| Compound | System | Method | Remark | Log10 of the rate constant of the reaction from the adsorbed state in s⁻¹ (250 °C) |
|---|---|---|---|---|
| a-Si$_{3}$N$_{4}$ with an areal density of 4.3 per nm² for NH$_{2}$ and 4.3 per nm² for NH | reaction N-[C4H8O]* + Hf(NMe2)4 → N-Hf(NMe2)3* + [C4H8O]NMe2* (Hf(NMe2)4 = tetrakis(dimethylamido)hafnium) at a full inhibitor layer of butanal (bound by butanal → C4H8O*; 0.9 per nm²), 1.16 nm² slab cell, gas phase at 10 Pa | transition-state theory on optB88-vdW//r2SCAN+rVV10 | not checked against measurements; its edge-sharing tetrahedra may be unusually reactive; one patch of a glass that a learned potential made; the slab has a lower form; with estimated vibrations | -7.8 |
| W(110) (clean surface) | reaction Hf(NMe2)4 → Hf(NMe2)3* + NMe2* (Hf(NMe2)4 = tetrakis(dimethylamido)hafnium) at a full inhibitor layer of butylphosphonic acid (bound by BuPO3H2 → PC4H10O3* + ½ H2; 5.4 per nm²), 1.48 nm² slab cell, gas phase at 10 Pa | transition-state theory on optB88-vdW//r2SCAN+rVV10 | not checked against measurements; a structure isn't fully relaxed; a surface atom is drawn up, over an unknown barrier; from a constrained structure, not a true saddle; its electronic state is in doubt; the inhibitors move aside, over an unknown barrier; with estimated vibrations | -102.0 |
| Ru(0001) (clean surface) | reaction HfCp(NMe2)3 → Hf(C5H5)(NMe2)2* + NMe2* (HfCp(NMe2)3 = (cyclopentadienyl)tris(dimethylamido)hafnium) at a full inhibitor layer of trimethylamine (bound by NMe3 → C3H8N* + ½ H2; 3.2 per nm²), less one molecule per cell,, 1.57 nm² slab cell, gas phase at 10 Pa | transition-state theory on optB88-vdW//r2SCAN+rVV10 | not checked against measurements; an unconfirmed saddle; the inhibitors move aside, over an unknown barrier; with estimated vibrations | -11.3 |
| amorphous Al$_{2}$O$_{3}$ surface with an OH density of 7.2 nm⁻² | reaction SiMe3(NMe2) → SiMe3* + NMe2* (SiMe3(NMe2) = (dimethylamino)trimethylsilane), 1.11 nm² slab cell, gas phase at 10 Pa | transition-state theory on rev-vdW-DF2//r2SCAN+rVV10 | this method missed its lab check on sticking probabilities; one patch of a glass that a learned potential made; the slab has a lower form; with estimated vibrations | 0.1 |